First-principles data

Formula; Symmetry; System; Method; Remark; Defect formation energy [eV]
MgSc4ZnO8; R3m; neutral Sc vacancy (6-fold site), 28-atom cell, from the pure elements; MACE-MPA-0 (machine-learned potential); -; 12.32
orthorhombic La2CoO4; -; neutral Vac_O center (6-fold site), 28-site supercell, all Δμ = 0 relative to the elemental phases; BEEF-vdW; doubtful: it includes the strain energy of another functional's geometry; 3.76
AgGeAsO5; C2/c, No. 15; neutral Vac_O center (site 2 of 3), 32-site supercell, all Δμ = 0 relative to the elemental phases; HSE06; doubtful: it includes the strain energy of another functional's geometry; 1.97
MgZr3O; Pm-3m, No. 221; neutral Vac_Mg center, 35-site supercell, all Δμ = 0 relative to the elemental phases; r²SCAN; -; 2.58
Mg4SnSiO8; P3m1, No. 156; neutral Li_i center, 42-site supercell, all Δμ = 0 relative to the elemental phases; r²SCAN; -; -0.50
TaMoS2Se2; P3m1, No. 156; neutral Mo_i center, 36-site supercell, all Δμ = 0 relative to the elemental phases; r2SCAN+rVV10; doubtful: the cells may differ in a second way, such as a distortion that only some of them made, so their differences needn't come from the stated change; 2.76
Cd7SnS2Se6; Cm, No. 8; neutral Vac_Cd center (site 6 of 7), 32-site supercell, all Δμ = 0 relative to the elemental phases; r²SCAN; -; 1.50
SnGeSi6; P3m1, No. 156; neutral Ge_Sn center, 32-site supercell, all Δμ = 0 relative to the elemental phases; r²SCAN; -; -0.55
K3TiNb2O9; P-3m1, No. 164; neutral O_i center, 30-site supercell, all Δμ = 0 relative to the elemental phases; r²SCAN; -; 0.63
HfRhNiSn; F-43m, No. 216; neutral Rh_Hf center, 32-site supercell, all Δμ = 0 relative to the elemental phases; BLYP; doubtful: it includes the strain energy of another functional's geometry; 1.28
Sr2LaCoMnO7; I4mm, No. 107; neutral Vac_Sr center (9-fold site), 48-site supercell, all Δμ = 0 relative to the elemental phases; PBEsol; -; 6.54
IrPt2S6; C2/m; neutral S vacancy (next to 3 Pt), 27-atom cell, from the pure elements; vdW-DF-cx; doubtful: it includes the strain energy of another functional's geometry; 2.12
InAl4Sb5; I-4m2, No. 119; neutral Al_i center, 30-site supercell, all Δμ = 0 relative to the elemental phases; PBEsol; -; 1.96
PuPb2; I41/amd, No. 141; neutral Pb_i center, lead-rich, 24 atoms/cell; r²SCAN; doubtful: it includes the strain energy of another functional's geometry; 1.02
MgCdZn2Te4; I-4, No. 82; neutral Cd_Zn center (site 1 of 2), 40-site supercell, all Δμ = 0 relative to the elemental phases; r2SCAN+rVV10; -; 0.06
Au5Ag; P4/mmm, No. 123; neutral Vac_Au center (site 3 of 3), silver-rich, 24 atoms/cell; r2SCAN-L; doubtful: it includes the strain energy of another functional's geometry; 0.41
Zn12In; C2/m, No. 12; neutral In_Zn center (site 3 of 3), indium-rich, 26 atoms/cell; PBEsol; -; 0.32
La14InSn; P4/mmm, No. 123; neutral Vac_La center (site 4 of 5), 32-site supercell, all Δμ = 0 relative to the elemental phases; TM; doubtful: it includes the strain energy of another functional's geometry; 1.81
Mg2ZrRh; P4mm, No. 99; neutral Vac_Mg center (12-fold site), 32-site supercell, all Δμ = 0 relative to the elemental phases; PBEsol; -; 1.44
LaRu2In2B; P4/mmm; neutral La vacancy, 24-atom cell, from the pure elements; HSE06; doubtful: it includes the strain energy of another functional's geometry; 3.43
CaPd2GaGe; P4/nmm, No. 129; neutral Ga_i center, 30-site supercell, all Δμ = 0 relative to the elemental phases; optB88-vdW; doubtful: it includes the strain energy of another functional's geometry; 2.09
ScHf4N5; R-3m, No. 166; neutral Vac_Hf center (site 1 of 2), 30-site supercell, all Δμ = 0 relative to the elemental phases; r²SCAN; -; 1.75
RuIn2; P4/mmm, No. 123; neutral In_i center, indium-rich, 24 atoms/cell; PBEsol; -; 1.56
silver iodide; P63mc, No. 186; neutral Vac_I center (site 2 of 2), iodine-rich, 32 atoms/cell; HSE06+D3(BJ); doubtful: it includes the strain energy of another functional's geometry; 3.55